DFT results

When Tc on Zr's site in monoclinic ZrO2 (P21/c) (charge +1, spin 1, about C1 symmetry, nucleus: Zr with 7 O at 2.04 to 2.28 Å, 3.43 Å from the atom with the most spin) is calculated with r2SCAN on HSE06 geometries (remark: hardly checked against measurements for such a metal; the isotropic part is numerically unsure by about 3 MHz; the isotropic part lacks core polarization; in a test radical the isotropic part was over 25% off the all-electron value), the isotropic ⁹¹Zr HFCC is -5.68 MHz.